cubic Cu7Co [Fm-3m] / r²SCAN / largest atomic moment: 1.85 μB / magnetisation: 0.00 T / size of the spin polarisation at Fermi level: 0.00 % / lead of parallel spins over the best other order: -16 meV per magnetic atom
Fe7GaAl4 [P-3m1] / r²SCAN / largest atomic moment: 2.63 μB / magnetisation: 1.29 T / size of the spin polarisation at Fermi level: 52 % / lead of parallel spins over the best other order: 23 meV per magnetic atom